Within DFT (PBEsol), the neutral V(Co) defect in cobalt nickel arsenide (CoNiAs) (space group P6̄2m, no. 189) (supercell of 27 atoms) is found to have a density of states within about 0.4 eV of the Fermi energy of 0.716 states/eV per atom.

Within PBEsol+DMFT, the (110) surface plane of iridium rhodium zinc silicide (IrRhZnSi) (space group F4̄3m, no. 216) (thickness t = 4.2 Å) is found to have a largest long-lived d-shell local moment in the paramagnetic state of 0.087 μB, a maximum instantaneous local moment of a d shell of 1.128 μB and an effective mass enhancement of 1.076.

Within HSE06 hybrid DFT, the (100) surface of Sr2Pt2Al3 (space group C2/m) (14.6 Å film) is found to have a density of states within about 0.2 eV of the Fermi energy of 0.419 states/eV per atom.

V₄NiGa intermetallic (space group Cmmm, no. 65) was studied in OFR2, where its computed energy gap equals 0.00 eV.

The Se(F) defect (site 3 of 3) in Ruddlesden-Popper K₃Ni₂F₇ (1/14 substitution) was studied in HSE06 hybrid DFT (remark: not the ground state), where its computed maximum gap around the Fermi energy equals 1.432 eV, its computed energy of the lowest unoccupied state relative to the highest occupied state equals 1.367 eV, its M_tot per cell equals 9 μB and its largest local spin magnetic moment μ_spin equals 1.804 μB.

Within DFT (PBEsol), the Mo(Hf) defect in Hf₂Fe₃Al intermetallic (space group P6₃/mmc, no. 194) (1/12 substitution) is found to have a density of states within about 0.4 eV of the Fermi energy of 0.708 states/eV per atom, a near-E_F spin polarization of 8.29 %, a M_tot per cell of 21.22 μB and a largest local spin magnetic moment μ_spin of 1.483 μB.

Within PET-OMat-S+D3(BJ) (machine-learned potential), a neutral Br vacancy (site 2 of 3) in Li3LuBr6 (space group C2) (30-atom cell, from the pure elements) is found to have a defect formation enthalpy ΔH_f of 4.18 eV.

Within HSE06 hybrid DFT, the (110) surface plane of indium gallium arsenide (InGa₂As₃) (space group C222₁, no. 20) (thickness t = 16.5 Å) is found to have a computed energy gap of 1.46 eV.

Within r2SCAN meta-GGA, the S(Te) defect in Sb1 Sc5 Te4 (space group I4/m, no. 87) (1/12 substitution) is found to have a substitutional energy of -1.71 eV.

The K(Cs) defect in cesium rubidium zinc phosphide (CsRbZn₂P₂) (space group P3̄m1, no. 164) (1/4 substitution) was studied in DFT (PBEsol), where its substitutional energy equals 0.07 eV.

The Hg(Zn) defect in zinc telluride (space group P6₄22, no. 181) (doped with 8.33% mercury) was studied in DFT (PBEsol), where its computed maximum gap around the Fermi energy equals 0.260 eV and its computed energy of the lowest unoccupied state relative to the highest occupied state equals 0.260 eV. Measurements on undoped ZnTe (F-43m) find a band gap of 2.28 eV (298 K).

A (110) film of Y2ZnIn (about 8 Å thick, with Cd for the outermost In) was studied in r2SCAN meta-GGA (remark: doubtful), where its density of states within about 0.2 eV of the Fermi energy equals 0.880 states/eV per atom.

Within r2SCAN+SOC, the (110) surface of BaCaZn (space group C2/m) (8.5 Å film) is found to have an electron work function of 2.24 eV.

Within r2SCAN meta-GGA, lanthanum platinum gallium silicide (La₂Pt₃GaSi₄) (space group P4̄m2, no. 115) is found to have a density of states within about 0.4 eV of the Fermi energy of 0.310 states/eV per atom.

Within r2SCAN meta-GGA, the (101) surface plane of Y₅AgIn₄ intermetallic (space group P4/mmm, no. 123) (thickness t = 10.5 Å) is found to have an electron work function of 3.73 eV.

YCu₄AlGa intermetallic (space group I4̄m2, no. 119) was studied in DFT-LDA (remark: doubtful: it includes the strain energy of another functional's geometry), where its alloy formation enthalpy from the I4/mmm parent compounds YCu₄Al₂ and YCu₄Ga₂ equals -4.356 meV per atom.